Computed values

| Formula | System | Functional | Remark | Result |
|---|---|---|---|---|
| oxygen vacancy in amorphous In–Sn–O (In:Sn = 1:1) | Fermi energy at EC, chemical potential set by ½O₂ | HSE06 | a learned potential made the glass; not checked against measurements | standard deviation over sites of the formation energy (charge +2) 0.70 eV |
| V_O+H complex in a-InSiO with In:Si = 5:1 | Fermi level at Ec, μ referenced to ½E[O₂] and ½E[H₂] | HISS | a learned potential made the glass; not checked against measurements; some of its traps are shallow in r2SCAN, and may ionise in a larger cell; at some sites another trap is over 1 eV lower | standard deviation over sites of the formation energy (charge -1) 0.79 eV |
| oxygen vacancy in amorphous In–W–O (In:W = 14:1) | Fermi energy at EC, chemical potential set by ½O₂ | HSE06 (relaxed in HSE06) | a learned potential made the glass; not checked against measurements; single trapped electrons weren't searched, and may be lower in hybrids | standard deviation over sites of the formation energy (charge +2) 0.49 eV |
| oxygen vacancy in amorphous Sn–Zn–O (Sn:Zn = 2:1) | Fermi energy at EC, chemical potential set by ½O₂ | r2SCAN | a learned potential made the glass; not checked against measurements | standard deviation over sites of the formation energy (charge +2) 0.70 eV |